Calculated properties

Calculations on the reaction 2 N (adatoms) → N2(g) (desorption of a group V dimer) at two adatoms in neighbouring hollows (bare N and bare N) on clean AlN(0001) with N adatoms (not counting the cost of moving one adatom there from the 2×2 pattern, 1.00 nm² cell) with r2SCAN+rVV10 (remark: not checked against measurements) yield a reaction energy with products at infinite separation of 3.43 eV.
Calculations on a free-standing (110) slab of nonpolar orthorhombic (Pbcn) ZrO2 with 4 cation layers (indexed in a 5.0 × 5.6 × 5.2 Å basis, double-sided H2O adsorption, 2 per side per 39 Å² cell) with r2SCAN+rVV10 (remark: the same calculation in HSE06 missed its lab check; the Pbcn crystal isn't quite a minimum; it may have no barrier to the lower form; sensitive to the arrangement of H; only metastable; the k-mesh can miss a band edge) yield an ionisation energy I from bulk Ev (mean of top and bottom faces) of 6.94 eV.
With r2SCAN+rVV10, we obtain for a surface Si atom (bonded to H and 2 Si, and to O of the adsorbate; 0.2 Å above the adsorbate-free surface's top heavy atom) beside reacted N2O (split into N2 (with no bond to the surface) and O (on Si)) on H-terminated Si(111) (one H per top-layer Si atom) (adsorbate coverage of 0.87 per nm²) (remark: other products may be lower) a bonded Si–H distance of 1.49 angstrom, a d_Si-Si of 2.32 angstrom and a Si–O(ads) bond length of 1.63 angstrom.
With HSE06 on r2SCAN+rVV10 geometries, we obtain for tetragonal (P42/nmc) Hf0.5Zr0.5O2 with Te on 6.25% of the cation sites (stress-free, one quasi-random Hf15Zr15Te2O64 cell) (remark: not checked against measurements) a calculated E_gap (counting any defect levels) of 4.71 eV.